crystal  space group  case  functional  cleavage energy [J/m2]
2H-SnS2  P-3m1  sheet, 2 layers  PBE+D3(BJ)  0.34
NbSeSBr2  No. 2  atomically thin sheet, N = 2 layers  PET-OMat-S+D3(BJ) (machine-learned potential)  0.30
Pt<sub>2</sub>STe  R3m  sheet, thickness of 2 layers  PBE+D3(BJ)  0.95
BiSbSe<sub>3</sub>  R3m  sheet, thickness of 2 layers  PBE+D3(BJ)  0.42
BiSb<sub>3</sub>Se<sub>4</sub>Te<sub>2</sub>  Pm  sheet, thickness of 2 layers  PBE+D3(BJ)  0.41
CdCl<sub>2</sub>  R-3m  sheet, thickness of 2 layers  PBE+D3(BJ)  0.20
C  R-3m  sheet, 2 layers  rev-vdW-DF2  0.38
MoWO<sub>6</sub>  Pmn2<sub>1</sub>  sheet, thickness of 2 layers  rVV10  0.47